- amorphous In2O3, O atom (bonded to 4 In at 2.02 to 2.33 Å), defect-free, quenched sample 5: r2SCAN (remark: such values missed their lab check; a learned potential made the glass; the sign means little, as η is near 1) ¹⁷O quadrupolar coupling constant C_Q -1.85 MHz, electric-field-gradient (EFG) asymmetry η 0.95
- amorphous HfO2 with 6.7 F per nm², surface Hf atom (bonded to 3 O and 3 F, and to Br of the adsorbate; 2.7 Å below the adsorbate-free surface's top heavy atom) beside intact adsorbed HBr, coverage 0.84 per nm²: r²SCAN ΔSCF on r²SCAN+rVV10 geometries (remark: its lab check passed, but had no case like this; one small patch, and a learned potential made the glass; the surface is metastable, as it has a lower form; its calibration, in a metal, may not carry over; at best metastable, as a reacted form is lower; a bond of the surface opens; less sure for a transition metal in a compound) Hf 4f7/2 core-level binding energy (CLBE, from the surface's pre-adsorption vacuum level, aligned to one measured peak) 22.58 eV
- the reaction Ti(CH3)Cl3* → Ti(CH2)Cl3* + H* on Al-terminated γ-TiAl(110) precovered with 8.8 Cl per nm², 1.37 nm² cell: optB88-vdW//rev-vdW-DF2 (remark: the same calculation in rev-vdW-DF2 missed its lab check on clean surfaces' barriers; the layer has a lower arrangement that the search missed; the surface itself rearranges; counts from the reactant's rearranged layer; the search may have missed a lower arrangement of the layer; may include a further rebuilding of the surface; the layer is metastable) transition-state energy relative to the gas-phase reactant 0.79 eV
- amorphous oxide of Ga and Zn in the atomic ratio 1:1, Zn atom (bonded to 5 O; 3.48 Å from the defect) at interstitial H (charge -1; as H on metal; nearest metals Zn at 1.6 Å, Ga at 1.8 Å, Zn at 2.4 Å, Ga at 3.0 Å and Zn at 3.1 Å): r2SCAN (remark: such values missed their lab check; a learned potential made the glass; usually not the lowest form at this charge) QCC C_Q for Zn-67 -20.6 MHz, electric-field-gradient (EFG) asymmetry η 0.80
- the reaction Si2H6* → SiH3SiH2* + H* on Si-terminated NiSi2(111) precovered with 15.6 Ni per nm², 1.15 nm² cell: RPBE//rev-vdW-DF2 (remark: the surface itself rearranges; it binds differently on the clean surface) ETS(covered) − ETS(clean), both relative to the gas phase -1.79 eV
- bare Rh(111), band of the in-plane vibration of H bonded to three Rh (the lower in wavenumber of 2 such; one mode per cell) at the reacting site before the step SiH3* → SiH2* + H* (earlier: SiH4 dissociates at its bond to H), 1.0 nm² cell: rev-vdW-DF2 (remark: not checked against measurements; two H had left the Si atom beforehand, which the equation doesn't show) surface-normal component of the infrared intensity per cell 0.0 km/mol
- wurtzite ZnO, clean (10-10) surface, ordered monolayer of the alcohol C8H18O (R-OH → RO* + H*, R = octyl, H* on a surface anion), 3.98 molecules per nm², 2 per cell: optB88-vdW on rev-vdW-DF2 geometries (remark: this kind of calculation missed its lab check; such changes were mostly too negative; protons moved, so the layer isn't quite the equation's product) work function change upon coating (vacuum level shift, no band bending) -0.97 eV
- amorphous InGaZnO_x (In/Ga/Zn molar ratio 10/1/1), In atom (neighbours O at 2.05, 2.07, 2.08 and 2.13 Å; nearest metal In at 3.19 Å; 2.28 Å from the defect) at an O vacancy (charge +2; the missing O was bonded to 4 In; nearest metals In at 2.3 Å, In at 2.5 Å, In at 2.5 Å, In at 3.1 Å and In at 3.6 Å): r2SCAN (remark: such values missed their lab check, which had only other elements; a learned potential made the glass; the sign means little, as η is near 1) ¹¹⁵In nuclear quadrupole coupling constant (C_Q) 298 MHz, electric-field-gradient (EFG) asymmetry η 0.96